Simulation summary

Q: What does AFQMC give for Al2S2ClBr (Cm)?
A: The crystal binding energy relative to isolated atoms is 4.076 eV/atom.

Task: estimate the AFQMC result for GaZnPS (R3m).
Answer: crystal binding energy relative to isolated atoms 3.468 eV/atom